Simulation summary

[r²SCAN+U] hexagonal iron(III) oxyfluoride (FeOF) (P-6m2, #187): K_0 = 150 GPa